Computed values

Compound	Symmetry	System	Method	Remark	Result
InS2Sb	P4/mmm	-	DFT (PBEsol)	without LO-TO splitting	ω_max(Γ) 210 cm⁻¹
Al3InP3Sb	Pmm2	lattice fixed to that of GaAl3P3Sb	GW (G0W0@r2SCAN)	-	calculated band gap 1.6 eV